According to MS0, C12H8N2O4 (P-1, No. 2) (at 1 GPa) has an electron effective mass m* of 0.95 m₀.
At the mTASK level, Cs2Na3Br5 (C2/m, No. 12) shows an electron effective mass m* of 0.71 m₀.